Calculated properties

With r2SCAN+rVV10, we obtain for wz-ZnO with Ti and compensating vacancies on 4.17% and 4.17% of the cation lattice sites, respectively (fully relaxed, single Zn44Ti2O48 SQS) an effective coordination number of Zn of 4.0, a d_mean(Zn), bond length of 1.964 angstrom, an effective coordination number of Ti of 3.8, a d_mean(Ti), bond length of 1.824 angstrom, an effective coordination number of O of 3.8 and a d_mean(O), bond length of 1.954 angstrom. With r2SCAN+rVV10, we obtain for sphalerite-type ZnO with Cd occupying 50% of the cation sublattice (fully relaxed, single Zn24Cd24O48 SQS) an effective coordination number of Zn of 4.0, a d_mean(Zn), bond length of 1.975 angstrom, an effective coordination number of Cd of 4.0, a d_mean(Cd), bond length of 2.181 angstrom, an effective coordination number of O of 3.7 and a d_mean(O), bond length of 2.051 angstrom. Calculations on wurtzite Zn0.67Mg0.33O with Li on 8.33% of the cation sites and compensating vacancies on 4.17% of the O sites (stress-free, one quasi-random Zn28Mg16Li4O46 cell) with r2SCAN+rVV10 yield an effective coordination number of Zn of 3.9, a d_mean(Zn), bond length of 1.963 angstrom, an effective coordination number of Mg of 3.9, a d_mean(Mg), bond length of 1.958 angstrom, an effective coordination number of Li of 3.0 and a d_mean(Li), bond length of 1.892 angstrom. Calculations on wz-ZnO with 4.17% of the O sites vacant and no compensating defects (σ = 0, Zn48O46 supercell) with r2SCAN+rVV10 yield an effective coordination number of Zn of 3.8, a d_mean(Zn), bond length of 1.968 angstrom, an effective coordination number of O of 4.0 and a d_mean(O), bond length of 1.967 angstrom. Calculations on monoclinic ZrO2, space group P21/c, doped with zinc (3.12% of cation sites) and containing 1.56% compensating oxygen vacancies (in-plane lattice fixed to the polar phase's (001) plane at 0% biaxial strain, most stable orientation of this phase, one Zr31ZnO63 special quasirandom structure) with r2SCAN+rVV10 yield an effective coordination number of Zn of 5.5, a d_mean(Zn), bond length of 2.121 angstrom, an effective coordination number of Zr of 6.6, a d_mean(Zr), bond length of 2.137 angstrom, an effective coordination number of O of 3.4 and a d_mean(O), bond length of 2.137 angstrom. Calculations on ZnO with the flat-layer hexagonal structure, held unbuckled (on a wurtzite-phase (0001) template at -1% epitaxial strain) with r2SCAN+rVV10 yield an effective coordination number of Zn of 3.1, a d_mean(Zn), bond length of 1.848 angstrom, an effective coordination number of O of 3.1 and a d_mean(O), bond length of 1.848 angstrom. Calculations on wurtzite-type Al0.75Sc0.25N with zinc substituted on 4.17% and zirconium on 4.17% of the cation sites (fully relaxed, single Al32Sc12Zr2Zn2N48 SQS) with r2SCAN+rVV10 yield an effective coordination number of Zn of 3.9, a d_mean(Zn), bond length of 2.044 angstrom, an effective coordination number of N of 3.8 and a d_mean(N), bond length of 1.942 angstrom. With r2SCAN+rVV10, we obtain for Mg-substituted ZnO in the layered hexagonal phase, kept flat, with Mg at 16.7% cation-site occupancy (fully relaxed, single Zn40Mg8O48 SQS) an effective coordination number of Zn of 4.5, a d_mean(Zn), bond length of 2.030 angstrom, an effective coordination number of Mg of 4.7, a d_mean(Mg), bond length of 2.027 angstrom, an effective coordination number of O of 4.6 and a d_mean(O), bond length of 2.029 angstrom. With r2SCAN+rVV10, we obtain for wz-ZnO with 2.08% of the O sites vacant and no compensating defects (σ = 0, Zn48O47 supercell) an effective coordination number of Zn of 3.9, a d_mean(Zn), bond length of 1.967 angstrom, an effective coordination number of O of 4.0 and a d_mean(O), bond length of 1.967 angstrom. With r2SCAN+rVV10, we obtain for hexagonal wurtzite ZnO with 4.17% anion-site Se doping (σ = 0, Zn48O46Se2 supercell) an effective coordination number of Zn of 3.9, a d_mean(Zn), bond length of 1.975 angstrom, an effective coordination number of O of 4.0, a d_mean(O), bond length of 1.972 angstrom, an effective coordination number of Se of 4.3 and a d_mean(Se), bond length of 2.390 angstrom.